Formula  Space group  Case  Functional  Result
TaPt2SSe5  P3m1  point defect Sb_S, 1 in 4  rev-vdW-DF2  density of states within about 0.4 eV of the Fermi level 0.318 states/eV per atom
Na4InBr5  I4/m  (100) surface, 14.4 Å film  sX-LDA  theoretical smallest direct gap 2.730 eV
MgSc4Al5  P4/mmm  (110) surface, 4.5 Å film  HSE12s  theoretical band gap 0.00 eV
Ni2SeS3  -  sheet  optB88-vdW  ionization energy 5.35 eV